Simulation summary

Formula, Symmetry, Method, Magnetic moment [μB per atom]
YCu3O3, P2/c, r²SCAN, 0.00
WBaF8, P-1, r²SCAN, 0.00
WMn2O7, P3c1, r2SCAN+U+rVV10, 0.00
Bi2ScY2Te, P6_3/mmc, r²SCAN, 0.00
Sn3Ge, P-4m2, r²SCAN, 0.00
Zr2O6C, C2/m, r2SCAN+rVV10, 0.00
MnCo3Se4, I4/mmm, r2SCAN+rVV10, 0.00
Al8Ga7ZnSc16, Fm-3m, r²SCAN, 0.00
InVO3, Pbcm, r2SCAN+U, 0.00
Bi2SrBaOSe4, P2_1/m, r²SCAN, 0.00
Ni2La5As, P4/mmm, r²SCAN, 0.00
TaTiMgNaO6, R3, PBEsol, 0.00